AsGa5Sb4 (space group Imm2, orthorhombic), -1.5% uniaxial strain along [100] by MACE-MPA-0 (machine-learned potential) -> energy difference ΔE with respect to the unstrained lattice 1.388 meV atom⁻¹, tension-positive uniaxial stress -1.041 GPa
GaO7VY2 (space group Cm, monoclinic), -2.25% uniaxial strain along [010] by SevenNet-l3i5 (machine-learned potential) -> energy difference ΔE with respect to the unstrained lattice 1.586 meV atom⁻¹, tension-positive uniaxial stress -1.485 GPa
In4S5Se (space group C2), +2.4% biaxial strain in the (010) plane, other dimensions held by DFT (PBE) -> energy difference ΔE with respect to the unstrained lattice 10.06 meV atom⁻¹, average in-plane stress (tensile positive) 3.036 GPa
wurtzite CSi, -1% biaxial strain in the (0001) plane by GFN1-xTB (tight binding) -> energy difference ΔE with respect to the unstrained lattice 3.531 meV atom⁻¹, average in-plane stress (tensile positive) -5.075 GPa
FeLiO4P (space group R-3, rhombohedral), +3% biaxial strain in the (0001) plane by PET-OMat-S (machine-learned potential) (remark: not the ground state) -> energy difference ΔE with respect to the unstrained lattice 11.51 meV atom⁻¹, average in-plane stress (tensile positive) 5.007 GPa
L10 FeNi (space group P4/mmm, tetragonal), +2% biaxial strain in the (110) plane by PET-OMat-S (machine-learned potential) -> energy difference ΔE with respect to the unstrained lattice 5.055 meV atom⁻¹, average in-plane stress (tensile positive) 3.453 GPa
RbRu2Ge2 (space group Fddd), +1% biaxial strain in the (100) plane by PET-MAD-S 1.6 (machine-learned potential) -> energy difference ΔE with respect to the unstrained lattice 1.772 meV atom⁻¹, average in-plane stress (tensile positive) 1.318 GPa
antifluorite Na2S (space group Fm-3m, cubic), +1.6% biaxial strain in the (001) plane, other dimensions held by RPBE -> energy difference ΔE with respect to the unstrained lattice 2.424 meV atom⁻¹, average in-plane stress (tensile positive) 0.944 GPa
Cl2V (space group C2/m, monoclinic), +3% shear strain between [010] and [001] by PET-OMat-S+D3(BJ) (machine-learned potential) (remark: doubtful: it relaxed to a cell whose proportions differ from the given one's by over 8%) -> energy difference ΔE with respect to the unstrained lattice 0.398 meV atom⁻¹, τ 0.221 GPa
Hf2S8SnTi, 2D slab, +1.5% uniaxial strain in its plane, at right angles to a shortest lattice vector by PET-OMat-S+D3(BJ) (machine-learned potential) -> energy difference ΔE with respect to the unstrained lattice 1.784 meV atom⁻¹, uniaxial stress (tension positive) 1.010 N/m
Au2PbPSb (space group Amm2), +3% biaxial strain in the (001) plane by SevenNet-l3i5 (machine-learned potential) -> energy difference ΔE with respect to the unstrained lattice 2.053 meV atom⁻¹, average in-plane stress (tensile positive) 0.321 GPa
Cd6S3SeTe2 (space group P3m1, trigonal), +1% biaxial strain in the (11-20) plane by DFT (PBEsol) -> energy difference ΔE with respect to the unstrained lattice 1.121 meV atom⁻¹, average in-plane stress (tensile positive) 0.677 GPa
Ga3AlP3As (space group Cm), -1.5% biaxial strain in the (010) plane by DFT (PBEsol) -> energy difference ΔE with respect to the unstrained lattice 5.382 meV atom⁻¹, average in-plane stress (tensile positive) -2.690 GPa
MoSSe, sheet, -1% biaxial strain in its plane by Stillinger-Weber (force field) -> energy difference ΔE with respect to the unstrained lattice 2.468 meV atom⁻¹, average in-plane stress (tensile positive) -1.347 N/m
Cr2F3Cl3, sheet, +1.6% uniaxial strain in its plane, at right angles to a shortest lattice vector by MACE-MPA-0 (machine-learned potential) -> energy difference ΔE with respect to the unstrained lattice 1.221 meV atom⁻¹, uniaxial stress (tension positive) 0.668 N/m
beta-quartz O2Si, +2% biaxial strain in the (10-10) plane, other dimensions held by MACE-MPA-0 (machine-learned potential) -> energy difference ΔE with respect to the unstrained lattice 10.93 meV atom⁻¹, average in-plane stress (tensile positive) 6.055 GPa
K2PtC2 (space group P-3m1), +3% uniaxial strain along [11-20] by DFT (PBE) -> energy difference ΔE with respect to the unstrained lattice 1.806 meV atom⁻¹, tension-positive uniaxial stress 0.784 GPa
HNaO7P2Zn (space group P-1, triclinic), -3% uniaxial strain along [100] by DFT (PBE) -> energy difference ΔE with respect to the unstrained lattice 2.236 meV atom⁻¹, tension-positive uniaxial stress -2.047 GPa
S2Se (space group C2, monoclinic), -2% biaxial strain in the (010) plane by PBE+D3(BJ) -> energy difference ΔE with respect to the unstrained lattice 4.012 meV atom⁻¹, average in-plane stress (tensile positive) -1.371 GPa
CaF2-type NiSi2, -3% uniaxial strain along [001] by GFN1-xTB (tight binding) -> energy difference ΔE with respect to the unstrained lattice -0.192 meV atom⁻¹, tension-positive uniaxial stress -0.248 GPa
Co3PtSi4 (space group R3, rhombohedral), +3.6% shear strain between [0001] and [1-100] by GFN1-xTB (tight binding) -> energy difference ΔE with respect to the unstrained lattice 3.058 meV atom⁻¹, τ 2.110 GPa
CoNiPt2Si4 (space group Pm, monoclinic), +4.5% shear strain between [001] and [010] by MACE-MPA-0 (machine-learned potential) -> energy difference ΔE with respect to the unstrained lattice 8.164 meV atom⁻¹, τ 4.266 GPa
AlAsInSb (space group Pmm2, orthorhombic), +1.5% biaxial strain in the (100) plane by r²SCAN+D3(BJ) -> energy difference ΔE with respect to the unstrained lattice 4.652 meV atom⁻¹, average in-plane stress (tensile positive) 1.758 GPa
AlHf2Ni2 (space group P4/mbm, tetragonal), -0.8% biaxial strain in the (001) plane by PET-MAD-S 1.6 (machine-learned potential) -> energy difference ΔE with respect to the unstrained lattice 1.169 meV atom⁻¹, average in-plane stress (tensile positive) -1.494 GPa